We ran WC on Sc<sub>6</sub>TaNbO<sub>2</sub> [Fm-3m] and found that its computed band gap is 0.00 eV.
We ran DFT-LDA on In<sub>4</sub>AlAsSb<sub>4</sub> [R3m] and found that its computed band gap is 0.00 eV.
We ran HSE06 hybrid DFT on Pt2Mo-type VNi2 [Immm] (-2.4% biaxial strain in the (001) plane, other dimensions held) and found that its computed band gap is 0.00 eV.
We ran DFT (PBEsol) on Sr<sub>4</sub>CdHgP<sub>2</sub>As<sub>2</sub> [Pm] (remark: doubtful: the gap is so narrow that the bands may be crossed or inverted) and found that its computed band gap is 0.09 eV.
When Cs<sub>2</sub>LiScCl<sub>6</sub> [P-3m1] is calculated with HSE06 hybrid DFT, the computed band gap is 5.54 eV.
We ran r2SCAN meta-GGA on L21 NbCo<sub>2</sub>Al (biaxially strained by -0.8% in the (001) plane) and found that its computed band gap is 0.00 eV.
We ran evGW0@PBEsol on MgCd<sub>5</sub>S<sub>2</sub>Te<sub>4</sub> [P3m1] (under an applied pressure of 3 GPa) and found that its computed band gap is 0.97 eV.
We ran HSE06 hybrid DFT on AuGaTe<sub>2</sub> [I-42d] and found that its computed band gap is 0.27 eV.